Computed values

Q: What does r²SCAN give for Co<sub>4</sub>GaS<sub>8</sub> (F-43m) (remark: the magnetic order is undecided)?
A: The magnetic moment per atom is 0.07 μB per atom.